{"compound": "Sc-Co-Zn-Ga compound Sc₄CoZnGa₂", "space_group": "R-3m", "system": "Cd dopant on a Zn site, 1 in 4", "method": "DFT (LDA)", "N(E) within ~0.4 eV of EF [states/eV per atom]": 0.669, "spin polarization near the Fermi level [%]": 0.81, "total magnetic moment per cell [μ_B]": 1.282, "largest on-site spin moment [μ_B]": 0.547}
{"compound": "Ba-Ag-Sn compound BaAg₂Sn₃", "space_group": "P6/mmm", "system": "neutral Ag vacancy, 36-atom cell", "method": "r²SCAN+SOC", "N(E) within ~0.4 eV of EF [states/eV per atom]": 0.374}
{"compound": "ZrRhPdAl", "space_group": "I-4m2", "method": "DFT-PBEsol", "calculated VBM–CBM gap [eV]": 0.0}
{"compound": "CuBSSe", "space_group": "Cc", "system": "P dopant on a S site, 1 in 10", "method": "DFT-PBEsol", "calculated max. energy gap near EF [eV]": 1.158, "calculated energy separation between the highest filled and lowest empty states [eV]": 0.000}